Calculated properties

kyanite (Al$_{2}$O$_{5}$Si) was studied in PBEsol+D3, where its electron effective mass equals 0.41 m_e.

Within GGA-PBEsol, GeSi$_{2}$ in I-4m2 (remark: doubtful) is found to have an electron effective mass of 0.26 m_e.